alpha-Al2O3 in R-3c, C on O's site next to C on O's site, charge +1, C1 symmetry, local vibrational mode: the only one, mainly a stretch of C-C
functional: r2SCAN
remark: its lab check passed, but had no case like this
harmonic vibrational frequency: 1529 cm^-1
wavenumber ν̃ in the harmonic approximation with both defect C atoms labelled with C-13 instead of C-12: 1469 cm^-1

regular Al-O bond near the interface of an amorphous Al<sub>2</sub>O<sub>3</sub> film on β-Ga<sub>2</sub>O<sub>3</sub>(-201), 1.1 Å into the amorphous Al2O3 from interface 2, total charge 0, reaction: Al-O + H2 → Al-H + H-O
functional: r2SCAN
remark: one path at one site in one model; only H's modes are counted, with one too many at the saddle; not checked against measurements
ZPE correction to E<sub>a</sub>,fwd with ordinary hydrogen (protium): -0.010 eV
zero-point vibrational energy (ZPVE) correction to the forward barrier height, deuterium case: -0.007 eV
zero-point energy correction to the reverse barrier for hydrogen: -0.078 eV
ZPE correction to the reverse activation energy (D): -0.055 eV
zero-point vibrational energy (ZPVE) correction to the energy of reaction, with H: 0.069 eV
zero-point energy contribution to ΔE of reaction, with deuterium: 0.049 eV

NaCl-type AlN with calcium substituting for 6.25% of the cations and charge-balancing vacancies at 2.08% of the nitrogen positions, fully relaxed Al<sub>45</sub>Ca<sub>3</sub>N<sub>47</sub> supercell, one special quasi-random structure
functional: r2SCAN
remark: the same calculation in HSE06 missed its lab check
computed E<sub>g</sub> (counting any defect levels): 1.78 eV

hydroxylated monoclinic HfO2(001), with 7.6 bridging OH per nm², after adding 7.6 HF per nm², one impact of a neutral 25 eV Ar atom, incident along the normal, aimed at a point 0.1 Å from the highest Hf atom, on a line that passes 0.70 Å from F at the top and 1.99 Å from H at the top, slab at 0 K, depths below the host's highest atom, negative above it
functional: r2SCAN molecular dynamics
remark: one trajectory, not a mean
depth coordinate of the projectile at time 78.7 fs: -0.67 Å
depth coordinate of the projectile at time 96.8 fs: -1.26 Å
depth coordinate of the projectile at time 113.6 fs: -1.87 Å
depth coordinate of the projectile at time 145.9 fs: -3.06 Å
depth coordinate of the projectile at time 162.1 fs: -3.65 Å

Li-Ta co-doped h-BN-like AlN (8.33% Li, 8.33% Ta of cation sites), constrained to be planar, fully relaxed Al<sub>40</sub>Li<sub>4</sub>Ta<sub>4</sub>N<sub>48</sub> supercell, one special quasi-random structure
functional: r2SCAN+rVV10
average volume per cation: 20.15 Å3
ratio of lattice constants c/a: 1.269

bare GaAs (110) substrate, C atom (in C2H5; bonded to 2 H and C, and to Ga of the surface) of reacted GaEt3 (split into C4H10Ga (on As) and C2H5 (on Ga)), surface concentration Γ = 0.74 nm⁻²
functional: r2SCAN on r2SCAN+rVV10 geometries
remark: other products may be lower
ground-state partial charge on C from Bader analysis: -0.30 e
Bader charge on C in the core-hole state, including the charge of the hole: -1.15 e
number of electrons gained by the adsorbate on core-hole formation from Bader analysis, which overestimates the charge transfer: 0.41

C on Si's site with added H near the interface of nitrided SiO2 on the polar faces of 4H-SiC, depth 3.2 Å into 4H-SiC measured from interface 1, the (0001) Si face of 4H-SiC facing nitrided SiO<sub>2</sub>
functional: HSE06
remark: one site in one model; the passivant doesn't stay bonded at the defect; not checked against measurements
E<sub>bind</sub> of H (isolated-atom reference, positive = stable against loss of the atom), same charge +1 with and without the atom: 3.83 eV
E<sub>bind</sub> of H (isolated-atom reference, positive = stable against loss of the atom), same charge 0 with and without the atom: 2.74 eV
energy released on capture of an isolated hydrogen atom from vacuum (E<sub>F</sub> − E<sub>V</sub> = 0 in 4H-SiC): 3.83 eV
H binding energy relative to the gas-phase atom (positive when bound, E<sub>F</sub> midway between the VBM and CBM of 4H-SiC): 2.77 eV

bare Al(111), ordered monolayer of the phosphonic acid C2H7O3P (R-PO(OH)2 → RPO3H* + ½ H2, R = ethyl)
functional: rev-vdW-DF2
remark: not checked against measurements; a thicker slab binds a little more weakly; a small difference, which magnifies errors
incremental reaction energy per added molecule (3.63 → 4.15 nm⁻², negative if exothermic): -2.4 eV
incremental reaction energy per added molecule (4.15 → 4.84 nm⁻², negative if exothermic): -1.9 eV

NbSi<sub>2</sub> (niobium disilicide) in P6<sub>2</sub>22, Si-site Hf
functional: r2SCAN
net Bader charge of hafnium: 1.23 e
local magnetic moment on Hf: 0 μB
defect relaxation volume: 11.0 Å3
shortest hafnium-silicon distance: 2.68 Å
shortest hafnium-niobium distance: 2.74 Å

amorphous In-Ga-Zn oxide (In:Ga:Zn = 1:4:1), O atom (neighbours Ga at 1.90 Å (which has 4 O), Ga at 1.93 Å (4 O), Ga at 1.94 Å (5 O)), defect-free, quenched sample 7, 1 eV broadening, energy scale calibrated to ZnO's measured peak
functional: r2SCAN with half a core hole
remark: not checked against measurements; a learned potential made the glass
peak absorption cross section at the oxygen K edge (1st peak out of 2): 1.19 Mb
maximum cross-section σ<sub>max</sub> of O K-edge absorption peak 2 of 2: 0.70 Mb

Si2CN4 in Aea2, Mo on Si's site
functional: r2SCAN with HSE06 band edges
remark: such peaks were too low in GaN
luminescence band maximum for radiative capture of an electron by the defect with charge +1: 2.87 eV

4H-silicon carbide in P6<sub>3</sub>mc, interstitial H adjacent to Si-site Ga, 4H polytype, charge 0, on the Si site with 4 C at 1.89 to 1.90 Å, atom: C with 3 Si at 1.85 to 1.86 Å and 1 Ga at 1.92 Å, 1.9 Å from the defect
functional: HSE06 ΔSCF on r2SCAN geometries
remark: such values missed their lab check
C 1s binding energy shift with respect to the corresponding site in the pristine bulk: -0.30 eV
C 1s core-level shift with respect to the site-averaged pristine bulk value: -0.27 eV

amorphous In-Ga-Zn oxide (In:Ga:Zn = 4:2:3), O atom (bonded to 3 In and 1 Zn; 3.66 Å from the defect) at an O vacancy holding one H (charge -1; as H on metal; the missing O was bonded to 2 In and 1 Ga; nearest metals In at 1.8 Å, In at 1.8 Å, Ga at 2.1 Å, In at 3.1 Å and Ga at 3.2 Å)
functional: LAK on r2SCAN geometries
remark: such values missed their lab check; a learned potential made the glass; it may ionize in a larger cell; metals trap two of the electrons, and in HSE06 such forms are almost never as stable as charge +1; the sign means little, as η is near 1
C_Q (e²qQ/h) of ¹⁷O: -2.90 MHz

gas-phase reaction InF<sub>3</sub> + H<sub>2</sub>O<sub>2</sub> → In(OOH)F<sub>2</sub> + HF
functional: CCSD(T)//ωB97X-D3(BJ)
enthalpy of reaction at 298 K: 12.0 kJ mol⁻¹

OSG (SiCOH) with one methyl group per three Si atoms (modeled as Si<sub>30</sub>C<sub>10</sub>O<sub>55</sub>H<sub>30</sub>), reaction Si-CH3 + H2S → Si-SH + CH4 of one molecule with one Si-CH3 bond, attack at the Si of one SiO3C1 unit, 1.84 Å bond picked for low saddle-point energy, leaving C attached to 3 H and 1 Si at 109°, 111° and 112° to this bond
functional: r2SCAN+rVV10
remark: this method missed its lab check on reaction energies; the glass is a bond-switching model
Gibbs free energy of reaction at 25 °C with the byproduct released to the gas phase and each gas at 1 bar: -0.51 eV
Gibbs free energy of reaction at 400 °C with the byproduct released to the gas phase and each gas at 1 bar: -0.46 eV
Gibbs free energy of reaction at 900 °C with the byproduct released to the gas phase and each gas at 1 bar: -0.38 eV

hexagonal lanthana, La-site Sr adjacent to La-site Al, charge -1, C1 but nearly Cs symmetry, local vibrational mode: the 4th highest of 4
functional: r2SCAN
fractional contribution of the defect's aluminum atom to the kinetic energy of the mode: 0.30
proportion of the vibrational mode's kinetic energy carried by an O neighbour 1.80 Å away from the Al of the defect (greatest share of 3 such neighbours): 0.21
mode kinetic energy fraction on O at 1.80 Å from the defect Al atom (2nd highest value among 3 such neighbors): 0.17
KE(O)/KE(mode) for O at 1.80 Å from defect Al (3rd highest ratio of 3 such atoms): 0.14
fraction of the mode's kinetic energy on one O atom 1.79 Å from the defect Al atom: 0.07
angle of the mode eigenvector to the crystallographic c axis at the defect's aluminum atom: 14 deg

Ru (ruthenium) in P6<sub>3</sub>/mmc, sheared along [-12-10] on (10-11), cell otherwise free to relax
functional: r2SCAN
remark: past the first instability in r2SCAN
stored elastic energy under 14% shear deformation: 152.2 meV/atom
stored elastic energy under 17.5% shear deformation: 225.2 meV/atom
stored elastic energy under 18.8% shear deformation: 254.2 meV/atom
stored elastic energy under 21% shear deformation: 301.3 meV/atom
stored elastic energy under 24.5% shear deformation: 349.3 meV/atom

Ru2Si in Pnma, free-standing 0.93 nm diameter [010] nanowire, 21 atoms per repeat, as Ru14Si7
functional: PBEsol on rescaled r2SCAN geometries
remark: this method missed its lab check on elements' work functions
WF: 4.55 eV

product complex of the gas-phase silylation Co(acac)2 + Si2H6 → Co(SiH3)(acac) + SiH3OC(CH3)(CHC(CH3)(O)), quartet; acac: acetylacetonate
functional: ωB97X-D3(BJ)
distance between the Si and O atoms that become bonded in the reaction: 1.69 Å
Mayer bond order for the silicon–oxygen bond established in the course of the reaction: 0.93

Ni in Fm-3m, (112) surface, unreconstructed, vicinal to (111)
functional: LDA on rescaled PBEsol geometries
remark: not checked against measurements
electron work function: 5.19 eV
experimental value: Ni (Fm-3m): work function 5.22 eV

the reactant complex of the gas-phase silylation IrCl3 + SiHCl3 → Ir(SiCl3)Cl2 + HCl, triplet
functional: ωB97X-D3(BJ)
ΔS with respect to the free reactants at 298 K and 1 bar: -176.2 J/(mol K)
additional inter-reactant Ir–H bond distance: 1.61 Å
Mayer bond order of the additional Ir–H bond between the two reactants: 0.63
sum of Hirshfeld charges on the atoms of the first reactant: -0.05 e
net spin population on the first reactant fragment: 2.02

pristine rhodium (111) substrate, surface Rh atom (bonded to H and 9 Rh, and to C of the adsorbate; 0.1 Å above the adsorbate-free surface's top heavy atom) beside the adsorbed product of the step AlMe3 → AlMe2* + Me*, surface concentration Γ = 1.01 nm⁻²
functional: r2SCAN ΔSCF on r2SCAN+rVV10 geometries
remark: its lab check passed, but had no case like this; the product may have lower forms
Rh 3d5/2 core-level binding energy relative to E<sub>F</sub> (calibrated against one experimental peak): 307.06 eV
Rh 3d5/2 CLS relative to the substrate component: -0.16 eV
Rh 3d5/2 CLS in the initial-state approximation, relative to the substrate peak: -0.25 eV
screening component of the substrate-referenced rhodium 3d5/2 binding-energy shift: 0.09 eV

thermal ALD of CoAl on Al/Co-terminated CoAl(110) from Co(tmeda)Cl2, then AlH3(N(CH3)3), doses: 10 Pa for 2 s then 100 Pa for 10 s, with 5 s purges, tmeda: tetramethylethylenediamine
functional: a mean-field microkinetic model on rev-vdW-DF2 (worse than guessing on published processes)
remark: this model missed its lab check; the model has no sink for the precursor's carbon, so any that stays limits growth; by-products leave only because the model's crowding weakens their binding; the cycles deposit an excess of the co-reactant's metal, off the film's composition, with solid C favoured; the co-reactant alone keeps depositing its own metal
net areal density of Al atoms added per cycle at 400 °C: 1.1e+07 atoms/nm²
net areal density of Co atoms added per cycle at 400 °C: 0.58 atoms/nm²

aqueous cleavage of the Ti-N bond of Ti(OOH)(OH)2-NHTi(OH)3 (a cluster model of titanium nitride in peroxide) by H3PO4, microsolvated by 3 extra waters, 1 mol/L etchant, metal binds the entering ligand first
functional: r2SCAN-D4/SMD//B3LYP-D4
remark: this method missed its lab check; includes the metal's uptake of water; the metal may hold too few waters; forms with a further bridge, which can be much lower, were left out
complexation free energy at 25 °C (reactant complex minus separated reactants): -45.5 kJ mol⁻¹
ΔG<sub>TS1</sub> relative to the sum of the isolated reactants (Ti–O bond making, T = 25 °C): 1.9 kJ mol⁻¹
ΔG(INT) relative to isolated reactants (bond unbroken, new metal-bound group other than H₂O, T = 25 °C): -49.9 kJ mol⁻¹
Gibbs free energy of TS2 (Ti–N bond cleavage with H transfer) relative to the separated reactants at 25 °C: -26.5 kJ mol⁻¹
Gibbs free energy change from the separated reactants to the product complex at 25 °C: -141.2 kJ mol⁻¹